Simulation summary

Crystal & Symmetry & System & Theory & Remark & Result & lab value \\
\hline
monoclinic intermetallic AuAg$_{3}$Sn$_{4}$ & P2/m & - & PW91 & - & E$_{form}$ 0.02 eV per atom & - \\
rhombohedral CdHg$_{4}$S$_{5}$ (cadmium mercury sulfide) & R3m & - & Stillinger-Weber (force field) & - & Hill shear modulus 27.20 GPa; polycrystalline Young's modulus (Hill) 71.88 GPa; C$_{11}$ 105.4 GPa; C$_{12}$ 49.71 GPa; C$_{13}$ 45.51 GPa; C$_{33}$ 110.7 GPa & - \\
tetragonal STeZn$_{2}$ & P-4m2 & - & PET-OMat-S (machine-learned potential) & - & volume 24.7 Å³/atom & - \\
tetragonal CaNb$_{4}$O$_{12}$Sn$_{2}$Sr & I4/mmm & - & MACE-MPA-0 (machine-learned potential) & - & minimum optical phonon frequency ω$_{min}$ at the Γ point (imaginary modes negative) -130.0 1/cm & - \\
trigonal KAlMo$_{2}$O$_{8}$ (potassium aluminum molybdenum oxide) & P-3m1 & (0001) plane strained biaxially by -2.4% & DFT (LDA) & doubtful & m$_{h}$* (harmonic average over directions) 2.393 m₀ & - \\
orthorhombic Mg$_{3}$Cd$_{5}$Te$_{8}$ (magnesium cadmium telluride) & Amm2 & Amm2-ordered, unlike-pair fraction 54% & GLLB-SC & - & m$_{h}$* (harmonic average over directions) 0.318 m₀ & - \\
CoSi & F-43m & - & MACE-MPA-0 (machine-learned potential) & - & volume 16.9 Å³/atom & - \\
westerveldite (AsFe) & - & (001) plane strained biaxially by -3% & DFT-PBEsol & - & highest spin moment of any atom 0.772 μ_B; mean in-plane normal stress in the tension-positive convention -10.32 GPa & unstrained AsFe (MnP type, Pnma): ordered moment = 0.5 μB (for Fe, double-helical magnetic order) \\
orthorhombic TiNiSi & Pnma & -2% biaxial strain in the (001) plane & DFT-PBE & - & first-shell Ni bond distance (max.) 2.888 Å; perpendicular strain ε$_{⊥}$ along the (001) normal 1.433 % & - \\
Ba2SrSn3O9 & P2/m & on the lattice of Ba2SrTi3O9 & DFT-PBEsol & - & average nearest-neighbor distance 2.134 Å; mean Sn-site bond distance (CN = 6) 1.978 Å & - \\
cubic AlP & - & under uniaxial strain of +1.6% in the [110] direction, other dimensions fixed & PET-OMAD-S (machine-learned potential) & - & strain-induced change in total energy 2.318 meV atom⁻¹; σ (uniaxial, tension positive) 2.278 GPa & - \\
trigonal S$_{3}$SeSnW & P3m1 & (0001) plane strained biaxially by +1% & r²SCAN+D3(BJ) & - & strain-induced change in total energy 2.892 meV atom⁻¹; mean in-plane normal stress in the tension-positive convention 2.321 GPa & - \\
Na2SiO3 & Cmc21 & +2% biaxial strain in the (010) plane & DFT-PBEsol & without LO-TO splitting & highest phonon wavenumber at q = 0 (without LO–TO splitting) 992 1/cm & - \\
rhombohedral HgZn$_{4}$S$_{5}$ (mercury zinc sulfide) & R3m & - & SevenNet-0 (machine-learned potential) & without LO-TO splitting & highest phonon wavenumber at q = 0 (without LO–TO splitting) 304 1/cm & - \\
HfZr2VN4 & C2/m & - & SCAN & - & net magnetization 0.21 Bohr magnetons per atom & - \\
tetragonal Bi$_{2}$P$_{2}$Zn$_{4}$Zr & P4/mmm & - & MACE-MPA-0 (machine-learned potential) & - & B$_{0}$ 60 GPa & - \\
rhombohedral Al$_{7}$As$_{2}$P$_{3}$Sb$_{2}$ & R3m & (0001) plane strained biaxially by -1.5% & SevenNet-0 (machine-learned potential) & - & volume 23.4 Å³/atom & - \\
orthorhombic HfTi$_{2}$ZrO$_{8}$ (hafnium titanium zirconium oxide) & Pmm2 & +3.6% [010]/[001] shear strain & SevenNet-0 (machine-learned potential) & - & strain-induced change in total energy 1.577 meV atom⁻¹; τ 1.115 GPa & - \\
YSc4GaN6 & Cm & - & DFT-PBEsol & - & effective mass of electrons 0.23 m₀ & - \\
orthorhombic BaTiO$_{3}$ (barium titanium oxide) & C222$_{1}$ & uniaxially strained by +1.5% along [001] & PET-OMat-S (machine-learned potential) & - & strain-induced change in total energy 2.117 meV atom⁻¹; σ (uniaxial, tension positive) 3.223 GPa & - \\
tetragonal Ge$_{4}$Ni$_{4}$Pd$_{3}$Si & I4mm & (001) plane strained biaxially by +1% & WC & - & volume 13.9 Å³/atom & - \\
Cu2CdSnO4 & I4mm & at 15 GPa & r²SCAN+D3(BJ) & doubtful & smallest first-neighbour distance of cadmium 2.366 Å; first-shell Cd bond distance (max.) 2.366 Å & - \\
trigonal Ge$_{2}$Sb$_{2}$Se$_{5}$ & P-3m1 & - & r²SCAN+rVV10 & - & calculated smallest valence-to-conduction band gap at the same k-point 0.316 eV & - \\
tetragonal CeAgSb$_{2}$ (cerium silver antimonide) & P4/nmm & - & DFT-PBEsol & - & E$_{form}$ -0.67 eV per atom & - \\